Computed values

[B2GP-PLYP-D3(BJ)//ωB97X-D3(BJ)] the gas-phase dissociative ionization e⁻ + GeMe3(NHMe) → GeMe3⁺ + NHMe + 2 e⁻ (remark: not checked against measurements): 0 K thermochemical limit for the reaction = 9.76 eV
[r²SCAN-D4//ωB97X-D3(BJ)] gas-phase dissociative electron attachment e⁻ + BH(NEtMe) → BH⁻ + NEtMe (remark: not checked against measurements): 0 K thermochemical limit for the reaction = 4.38 eV